cubic BiRbCs2F6 in Fm-3m by r2SCAN → 6p orbital population per Bi atom (occupied states) 1.0, barycentre of the filled part of the Bi 6p band referenced to the valence band edge E_v -3.98 eV, 2p orbital population per F atom (occupied states) 5.7, barycentre of the filled part of the F 2p band referenced to the valence band edge E_v -2.70 eV